First-principles data

tetragonal Mn₃NiSn₈ [P422] by PBEsol (remark: not the ground state; doubtful: the cell and its end members may not have kept one structure) -> energy of mixing from NiSn2 and MnSn2 in the I4/mcm structure 20.06 meV/atom